Calculated properties

Within EAM (force field), Ni3Pd (space group R-3m) is found to have a C44 of 51.33 GPa, a νH of 0.327, a vL (polycrystal) of 4.891 km/s, a vt (polycrystal) of 2.479 km/s and a ΘD (elastic) of 360.4 K. Within PET-MAD-S 1.6 (machine-learned potential), BaAl4 (space group I4/mmm) ((001) biaxial strain, ε = +4.5%) is found to have a volume per atom of 25 Å³ per atom. Within PET-OMat-S+D3(BJ) (machine-learned potential), ZnTiO3 (space group Pna21) is found to have a volume per atom of 10 Å³ per atom. Within PBEsol, Tl2SrPbI6 (space group C2/m) ((001) biaxial strain, ε = -3%) is found to have a volume per atom of 39 Å³ per atom. Within PBE, RePt2Ni (space group P4/mmm) (remark: doubtful) is found to have an avg. Fermi velocity vF of 2.932 10⁵ m/s. Cu3Au-type PdCu3 ((001) biaxial strain, ε = -1%) was studied in PBEsol, where its DOS within ~0.2 eV of EF equals 0.372 states/eV per atom, its ΔE vs. the undeformed cell equals 1.477 meV atom⁻¹ and its ⟨σ∥⟩ (tension positive) equals -1.845 GPa. La2RuAlO6 (space group C2/m) was studied in PBE, where its magnetic moment per atom equals 0.1 Bohr magnetons per atom. Na2FeO3 (space group Cmc21) (+1% biaxial strain in the (001) plane) was studied in SevenNet-0 (machine-learned potential), where its ΔE vs. the undeformed cell equals 0.570 meV atom⁻¹ and its ⟨σ∥⟩ (tension positive) equals 0.629 GPa. Within MACE-MPA-0 (machine-learned potential), Y2ScAlO6 (space group P-6m2) ((0001) biaxial strain, ε = +0.5%) is found to have a volume per atom of 13 Å³ per atom. Al2PSb (space group P-4m2) was studied in SevenNet-0 (machine-learned potential), where its Hill-averaged shear modulus GH equals 24.54 GPa, its Young's modulus (Voigt–Reuss–Hill average) equals 65.72 GPa, its C11 equals 102.5 GPa, its C12 equals 40.58 GPa, its C13 equals 56.69 GPa and its C33 equals 101.9 GPa. Ag2InSn (space group Cmmm) ((010) biaxial strain, ε = +1%) was studied in r²SCAN, where its first-shell Sn bond distance (max.) equals 3.186 angstrom and its relative change in the (010) interplanar spacing equals -0.949 %. Within PBE+SOC, ZnSiBi2 (space group P4/mmm) is found to have a DOS within ~0.2 eV of EF of 0.522 states/eV per atom.